Simulation summary

Crystal & Symmetry & System & Functional & Integrated spin density summed over all Be sites [electrons] & Integrated spin density summed over all C sites [electrons] \\
\hline
carbon & Fd$\bar{3}$m & beryllium at a substitutional site (BeC), q = -1, S = 1/2, approximately C_3v symmetry & r2SCAN on HSE06 geometries & 0.10 & 0.90 \\